Computed values

| compound | case | method | remark | log10 of the uptake rate ratio of Ru(0001) to SiO<sub>2</sub> at 150 °C |
|---|---|---|---|---|
| clean Ru(0001) compared with amorphous SiO<sub>2</sub> with an OH density of 4.1 nm⁻² | initial uptake of tricarbonyl(1,3-cyclohexadiene)ruthenium after the inhibitor acetic acid (100 Pa; a full layer wherever it stays), precursor at 10 Pa | transition-state theory on rev-vdW-DF2//r2SCAN+rVV10 (no better than guessing on published processes) | this method missed its lab check on sticking probabilities; first steps on ideal surfaces, not a film's selectivity; one patch of a glass that a learned potential made; the slab has a lower form; this approach missed its lab check on selectivity; uptake on Ru(0001) is rough | -13.5 |